Simulation summary

Formula, Symmetry, Method, Density of states within about 0.2 eV of the Fermi level [states/eV per atom]
SrIr2In2, "P4/nmm, tetragonal", r2SCAN+rVV10, 0.390